Calculated properties

CuAu-I ordered In$_{0.5}$Ga$_{0.5}$As [P-4m2, #115], point defect Au$_\text{Ga}$, spin state with total moment 0 μB for defect charge 0 and 1 μB for defect charge -1 by r2SCAN (remark: the spin is unsure; such energies were too low in their lab check) → vertical photoionization energy (electron release from charge -1) 0.14 eV, vertical emission energy if radiative (hole capture at charge -1) 0.16 eV, vertical photoionization energy (hole release from charge 0) 0.28 eV
the reaction SiH3CH3* → CH3* + SiH3* on Co/Si-terminated CoSi(100) precovered with 1.9 (EtCp) per nm², 1.56 nm² cell by r2SCAN+rVV10//rev-vdW-DF2 (remark: the same calculation in rev-vdW-DF2 missed its lab check on clean surfaces' barriers; the clean surface was searched harder than the layer; the slab's lower magnetic state isn't used; the clean surface's cell may differ in width; the clean surface's value is doubtful) → energy of the transition state less that on the clean surface, both relative to the gas 0.13 eV
(0001) face of bare cobalt, ordered monolayer of the phosphonic acid C10H6F17O3P (R-PO(OH)2 → RPO3* + H2, R = 1H,1H,2H,2H-perfluorodecyl), areal density 3.81 nm⁻², 2-molecule supercell by BEEF-vdW on rev-vdW-DF2 geometries (remark: not checked against measurements; uncertain by about 0.2 μB) → change in the ferromagnetic slab's spin moment on coating 0.3 μB per molecule
P-4m2 Si$_{3}$Ge with 1.9×10²⁰ Te atoms/cm³ occupying 0.521% of the Si positions, long-range-ordered alloy, q = 0 dopant with periodic images, nearest neighbors 2 Si and 2 Ge, r2SCAN lattice of the undoped host, site point group mm2, no SOC by TASK on r2SCAN geometries (remark: not checked against measurements; another form is close in energy, and other methods may prefer it; its carriers are neither clearly free nor bound) → shift of the valence band edge on doping (aligned at the host's cores) -0.019 eV, spectral weight kept by the valence band edge 98 %, share of the valence band edge on Te 0.4 %, spin splitting of the valence band edge (minority minus majority) 0.002 eV, shift of the conduction band edge on doping (aligned at the host's cores) -0.049 eV, spectral weight kept by the conduction band edge 98 %
the gas-phase oxidative addition Rh(hfac)(CO) + CH4 → RhH(hfac)(CH3)(CO), hfac: hexafluoroacetylacetonate by ωB97X-D3(BJ) → Hirshfeld charge on the Rh in the first reactant 0.31 e, C-H distance (reacting bond in the second reactant) 1.10 Å, C-H Mayer bond order (reacting bond in the second reactant) 1.00, Hirshfeld charge on the C in the second reactant -0.17 e
amorphous indium gallium zinc oxide with an atomic ratio of In:Ga:Zn = 2:3:1, O atom (bonded to 2 In, 1 Ga and 1 Zn at 1.85 to 2.24 Å), non-defective cell, melt-quench realization 3 by HSE06 on r2SCAN geometries (remark: such values missed their lab check; a learned potential made the glass) → quadrupole coupling C_Q of ¹⁷O -2.71 MHz
fluorinated cubic bixbyite Y$_{2}$O$_{3}$(111) with F density 9.3 nm⁻², etch step *YF3 + *O + HF(g) + H2O(g) → *YF3-F + *O-H + H2O(g) (HF splitting its H-F bond over YF3 and O, with H2O as the proton's relay), 1.94 nm² surface cell by r2SCAN+rVV10 (remark: not checked against measurements; a better way to the gas may need less; the surface has many forms, and lower ones may exist) → overall barrier (largest rise from any state to a later one, desorption included) 1.31 eV
C on Si's site with added H near the interface of SiO2 on Si0.75Ge0.25(001) strained to Si, 3.5 Å into the Si0.75Ge0.25 from interface 1 by HISS (remark: one site in one model; the same calculation in HSE06 missed its lab check) → transition level above valence band of Si0.75Ge0.25 (+1/0) 0.02 eV, transition level above valence band of Si0.75Ge0.25 (0/-1) 0.92 eV
YF$_{3}$(010) with a single YF$_{3}$ unit added, reaction YCl* + 2 F* → YF2Cl(g) at the added Y atom (originally bonded to 6 F), 1.66 nm² surface cell by rev-vdW-DF2//r2SCAN+rVV10 (remark: not checked against measurements) → desorption energy of the etch product 2.96 eV
MgO [Fm-3m], Ga on Mg's site next to N on O's site, in its lowest form at each charge by HSE06 (remark: the pair may not be bound; not checked against measurements) → relaxation volume (charge +2, Fermi level at the valence band top) 5.5 Å³, relaxation volume (charge +2, Fermi level at the conduction band bottom) 26.2 Å³
AlN(10-10) surface with every topmost Al capped by one NH$_{2}$ and every topmost N by one H, C atom (in C9H17N2Zr; bonded to H, 2 C and Zr; one of 5 alike) of the adsorbed product of the step N-H* + ZrCp(NMe2)3 → N-Zr(C5H5)(NMe2)2* + HNMe2, adsorption density 1.08 nm⁻² by r2SCAN ΔSCF on r2SCAN+rVV10 geometries (remark: its lab check passed, but had no case like this; the product may have lower forms) → core-level C 1s binding energy (from the vacuum level of the adsorbate-free surface, calibrated to one measured line) 288.48 eV
the aqueous cleavage of the Si-C bond of Si(OH)3-CH3 (a cluster model of a low-k organosilicate) by OH⁻, 4 further explicit waters, etchant at 1 mol/L, associative path by ωB97M-V/SMD//B3LYP-D4 (remark: this method missed its lab check; the change with temperature is unreliable; B3LYP-D4 and ωB97M-V disagree, so the saddle may be misplaced) → Gibbs energy barrier at 80 °C (largest rise from the reactants or any minimum reached first) 134.5 kJ/mol, log10 of the Eyring rate per bond in s⁻¹ (80 °C, 1 mol/L of etchant) -7.0
hydrolysis of the Si–O bond in the SiO$_{2}$ cluster model SiF$_{3}$-OSi(OH)$_{3}$ by H2O in aqueous solution, microsolvated by 4 additional waters, in pure water, associative channel by ωB97M-V/SMD//B3LYP-D4 (remark: this method missed its lab check) → Gibbs energy of the reactant complex relative to the separated reactants (25 °C) 9.9 kJ/mol, Gibbs energy of the first intermediate relative to the separated reactants (adduct, 25 °C) 5.1 kJ/mol, Gibbs energy of the second transition state relative to the separated reactants (H transfer, 25 °C) 8.2 kJ/mol, Gibbs energy of the second intermediate relative to the separated reactants (adduct, 25 °C) 2.9 kJ/mol, Gibbs energy of the third transition state relative to the separated reactants (H transfer, 25 °C) 26.0 kJ/mol, Gibbs energy of the third intermediate relative to the separated reactants (adduct, 25 °C) 19.0 kJ/mol
CH$_{3}$ adsorbed on the (10-15) surface of ruthenium precovered with 0.6 p-cymene per nm², 1.69 nm² cell, cymene: p-cymene by RPBE//rev-vdW-DF2 (remark: the same calculation in rev-vdW-DF2 missed its lab check on clean surfaces; the search may have missed a lower arrangement of the layer; the clean surface's cell may differ in width) → change in adsorption energy from the clean surface (positive if weaker) 0.11 eV
niobium disilicide [P6$_{2}$22, #180], unsupported 1.2-nm-thick nanosheet with (10-10) faces, made, 17-layer slab, Si-terminated on both sides, outermost Si–Si interlayer spacing 0.66 Å before relaxation, transport along [0001] at 300 K by PBEsol + non-self-consistent spin-orbit coupling on rescaled r2SCAN geometries (remark: not checked against measurements) → ballistic conductance per width (Fermi level shifted by -0.2 eV) 3.49 G₀/nm, ballistic conductance per width (Fermi level shifted by -0.1 eV) 4.26 G₀/nm, ballistic conductance per width (Fermi level shifted by +0.1 eV) 4.83 G₀/nm, ballistic conductance per width (Fermi level shifted by +0.2 eV) 3.54 G₀/nm
(101) surface of α-cristobalite SiO$_{2}$ with 4.9 Q³ silanols per nm², reaction Zn-O-H* + Ti(OMe)4 → Zn-O-Ti(OMe)3* + MeOH (next cycle's ligand exchange; following O-H* + ZnMe2 → O-ZnMe* + CH4 and then O-ZnMe* + H2O → O-Zn(OH)* + CH4; the grafted Zn is bonded to one O and one OH of the surface), 1.63 nm² supercell by r2SCAN+rVV10 → highest occupied level of the slab (after the step, with any gaseous product gone, relative to vacuum) -6.59 eV, lowest unoccupied level of the slab (after the step, with any gaseous product gone, relative to vacuum) -2.16 eV, change in the cell's outward dipole (after the step, with any gaseous product gone, from the surface before the step) 0.81 e Å